* otherwise clean (101̄0)-oriented Al₀.₂₅Ga₀.₇₅N surface, reaction H* + H* → H2(g) (recombinative desorption) at two bonded surface atoms (Ga-H and N-H), 1.29 nm² simulation cell: ωB97M-V//r2SCAN+rVV10 (remark: not checked against measurements; one random arrangement of the alloy) energy of reaction to the separated products 2.05 eV, reaction energy to the adsorbed products, before desorption 1.86 eV, desorption energy of the volatile product 0.19 eV
* amorphous In-Ga-Zn oxide (In:Ga:Zn = 5:1:6), O atom (of a hydroxyl; neighbours Zn at 2.15 Å (which has 5 O), Zn at 2.20 Å (5 O), In at 2.25 Å (5 O), In at 2.61 Å (6 O); H at 0.998 Å; 1.0 Å from the defect) at interstitial H (charge -1; as a hydroxyl; nearest metals Zn at 2.3 Å, Zn at 2.3 Å, Zn at 2.5 Å, In at 2.6 Å and Ga at 2.7 Å): LAK on r2SCAN geometries (remark: such values missed their lab check; a learned potential made the glass; it may ionize in a larger cell; metals trap two of the electrons, and in HSE06 such forms are almost never as stable as charge +1; includes a lasting rearrangement of the glass) C_Q (e²qQ/h) of ¹⁷O -4.32 MHz, quadrupolar asymmetry parameter ηQ 0.51
* one Ir atom on free-standing monolayer h-BN with a four-atom hole (one N and its three neighbours) whose 6 rim atoms are replaced by O: HSE06+rVV10 on r2SCAN+rVV10 geometries (remark: the same calculation in r2SCAN+rVV10 missed its lab check) Eb at the lowest-energy site, relative to the free atom (positive = bound) 0.56 eV, energy at the top of the pass-through barrier, relative to the atom far from the sheet 0.33 eV, energy relative to an adatom on the pristine sheet at its deepest site 0.34 eV, energy at the through-sheet saddle point with respect to an adatom on the defect-free sheet 1.23 eV
* gaseous InMe(OMe)2, name: dimethoxo(methyl)indium: r2SCAN-D4//ωB97X-D3(BJ) (remark: not checked against measurements; an electronic state is unsure) first vertical ionization energy 8.69 eV
* a free-standing (100) film of 6 cation layers cut from monoclinic (P21/c) ZrO2, 1×2 cell, bare: HSE06 on r2SCAN+rVV10 geometries (remark: this method missed its lab check; the k-mesh can miss a band edge) bulk-referenced ionization potential (average of the two surfaces) 8.52 eV
* reaction Mo((CH3)3CN)2(N(CH3)2)2(NH2)* → Mo((CH3)3CN)2(N(CH3)2)2(NH)* + H* on Mo/N-terminated β-Mo2N(001): r2SCAN+rVV10//rev-vdW-DF2 (remark: the same calculation in rev-vdW-DF2 missed its lab check) transition-state energy relative to the adsorbed reactant 1.49 eV
* Ru (P63/mmc), Pt on Ru's site: r²SCAN relaxation volume in a 216-site supercell 1.7 Å3, d_min(defect–Ru) 2.67 Å, QTAIM charge of the Pt defect atom -0.57 e
* an isolated pair of neutral Tc and Pd atoms, lowest electronic state found: scalar-relativistic r2SCAN HOMO energy at 0.3 Å -3.77 eV, HOMO energy at 0.35 Å -4.86 eV, HOMO energy at 0.4 Å -4.15 eV, HOMO energy at 0.45 Å -3.96 eV, HOMO energy at 0.5 Å -4.95 eV, HOMO energy at 0.6 Å -4.51 eV
* gas-phase ligand exchange Ni(acac)2 + BH3 → NiH(acac) + BH2OC(CH3)(CHC(CH3)(O)), acac: acetylacetonate: ωB97M-V//ωB97X-D3(BJ) (remark: not checked against measurements; a ground state's spin is unsure) enthalpy of the activated complex at 298 K relative to the separated-reactant asymptote (triplet route, elementary step 2 of 2) 28.1 kJ/mol
* elementary step CH₂CHCCH* → CH₂CHCC* + H* at the Al/Rh-terminated (110) surface of RhAl: harmonic transition-state theory on RPBE//rev-vdW-DF2 log₁₀ of the forward rate constant kf (s⁻¹) at 200 °C 5.3, log₁₀ of the forward rate constant kf (s⁻¹) at 300 °C 6.9, log₁₀ of the forward rate constant kf (s⁻¹) at 400 °C 8.1, log10 of the reverse rate constant in s⁻¹ at 300 °C, per site at unit coverages 6.8, log10 of the reactive sticking coefficient at 300 °C -1.9
* amorphous SiO₂ structure of typical density obtained via bond-switching moves, one Ar atom, at rest in the lowest-energy site of one cell, centered 3.22 Å from the nearest atom of the pristine glass, shortest contact Ar–O 3.24 Å: r2SCAN+rVV10 (remark: the glass is a bond-switching model) Bader atomic charge Q(Ar) 0.00 e, Δr_max of the host atoms 0.02 Å, distortion energy of the glass matrix 0.00 eV
* a-InGaZnO₄ at a low density of 4.75 g/cm³, Zn atom (bonded to 5 O; to 4 O without the defect; 3.17 Å from the defect) at interstitial H (charge -1; as a hydroxyl; nearest metals Ga at 2.4 Å, Ga at 2.5 Å, Zn at 2.5 Å, Zn at 3.2 Å and In at 3.4 Å): LAK on r2SCAN geometries (remark: such values missed their lab check; a learned potential made the glass; metals trap two of the electrons, and in HSE06 such forms are almost never as stable as charge +1; includes a lasting rearrangement of the glass) electric quadrupole interaction constant C_Q(⁶⁷Zn) 25.0 MHz
* bare Ir(111) slab, C atom (in C14H17Ru; bonded to 3 C and Ru; one of 2 alike) of the adsorbed product of the step Ru(EtCp)2 → C14H17Ru* + H* (Ru(EtCp)2 dissociates at a C-H bond of an ethyl's CH3), coverage = 0.98/nm2: PBEsol ΔSCF on r2SCAN+rVV10 geometries (remark: its lab check passed, but had no case like this; the product may have lower forms) C 1s binding energy (referenced to the Fermi level, calibrated to one measured line) 284.60 eV
* Mo(110) (clean surface), reaction Hf(NEtMe)4 → C12H31HfN4* + H* (by C-H scission; Hf(NEtMe)4 = tetrakis(ethylmethylamido)hafnium), 1.12 nm² periodic slab model: r2SCAN+rVV10 (remark: crowded by its periodic images) Bader charge of the reacting Mo atom at the transition state 0.19 e, Bader charge of the reacting C atom at the transition state 0.18 e, Bader charge of the reacting H atom at the transition state -0.20 e
* F⁻ attack on a Ge(OH)F₂-OGe(OH)₃ cluster representing GeO₂ with Ge–O bond rupture in aqueous medium, 3 additional explicit water molecules, 1 M etchant, associative mechanism: ωB97M-V/C-PCM//B3LYP-D4 (remark: this method missed its lab check; the change with temperature is unreliable) log10 of the per-bond transition state theory rate in s⁻¹ at 80 °C in 1 M etchant 8.2
* amorphous In-Ga-Zn-O (In:Ga:Zn = 2:1:1), H atom (neighbours In at 1.79 Å (which has 4 O), In at 2.02 Å (5 O); nearest O at 2.39 and 2.69 Å) at an O vacancy holding two H (charge 0; as two H on metals; the missing O was bonded to 4 In; nearest metals In at 1.9 Å, In at 2.4 Å, In at 2.6 Å, In at 3.5 Å and In at 3.6 Å): r²SCAN (remark: such values missed their lab check, which had only other elements; a learned potential made the glass; includes a lasting rearrangement of the glass) ²H C_Q 0.046 MHz, quadrupolar asymmetry parameter ηQ 0.63